Task: estimate the DFT-r2SCAN result for a neutral vacant nitrogen site (Va_N) (next to 1 Ga and 3 In) in ScIn3GaN5 [R3m] (30-site supercell, all Δμ = 0 relative to the elemental phases).
Answer: formation energy 2.07 eV

Q: What does DFT-HSE06 give for a neutral vacant palladium site (Va_Pd) (9-fold site) in Ca3Pd4Bi2 [C2/m] (36-site supercell, all Δμ = 0 relative to the elemental phases) (remark: doubtful: it includes the strain energy of another functional's geometry)?
A: The formation energy is 1.27 eV.

Task: estimate the N12 result for arsenic at the oxygen position (As_O) in AgNCO [P21/m] (1 out of 8).
Answer: total spin magnetic moment of the cell 1 μ_B and maximum local spin moment 0.198 μ_B

Task: estimate the DFT-r2SCAN result for a neutral vacant hafnium site (Va_Hf) in HfIrGe [P63mc] (36-site supercell, all Δμ = 0 relative to the elemental phases).
Answer: formation energy 3.35 eV

Q: What does DFT-r2SCAN give for bismuth at the tungsten position (Bi_W) in WO3 [P4/nmm] (25% Bi doping)?
A: The cell parameter a is 5.464 Å and the doped-site bond distance d_avg, averaged over the 6 nearest neighbours is 2.042 Å.

Q: What does BEEF-vdW give for Y4Hf2As5P [Cm]?
A: The near-Fermi-level density of states (DOS, window half-width ≈ 0.4 eV) is 0.290 states/eV per atom.

Q: What does DFT-HSE06 give for the (100) facet of K2CuO2 [I4/mmm] (7.7 Å thin film)?
A: The maximum local spin moment is 0.535 μ_B.

Q: What does DFT-r2SCAN give for a neutral vacant lanthanum site (Va_La) in SrLaPt2P2 [P-3m1] (24-atom host supercell)?
A: The average outward breathing displacement of the defect's nearest neighbours is -0.007 Å and the largest displacement magnitude among host-lattice atoms is 0.015 Å.